Calculations on a cesium hexaiodostannate double perovskite(111) slab (film thickness 13.3 Å) with DFT-PBEsol yield a CBM depth below vacuum of 5.4 eV.

With RPBE, we obtain for the (010) surface of CdZnF4 [Cmmm] (14.0 Å film) a CBM depth below vacuum of 5.0 eV.

Calculations on a sheet of 4H-CdI2 [P63mc] (3 layers) with HSE06@PBE yield a CBM depth below vacuum of 3.7 eV.

With DFT-PBE, we obtain for a zircon-type scandium orthophosphate(110) slab [I4₁/amd, no. 141] (film thickness 9.4 Å) a CBM depth below vacuum of 3.7 eV.

With HSE06@PBE, we obtain for a 2D sheet of ordered Hf₀.₅Zr₀.₅Se₂ [P2/c, no. 13] (1 layer thick) a CBM depth below vacuum of 4.6 eV.

Calculations on a sheet of ZrSnS4 [P2/m] (2 layers) with DFT-HSE06 yield a CBM depth below vacuum of 6.1 eV.

Calculations on a (0001) thin film of magnesium metastannate (roughly 10 Å in thickness, outermost Mg sites occupied by Zn) with HSEsol yield a CBM depth below vacuum of 4.1 eV.

Calculations on a GeSnSTe(11-20) slab [R3m, no. 160] (film thickness 8.3 Å) with HSE06@PBE yield a CBM depth below vacuum of 3.7 eV.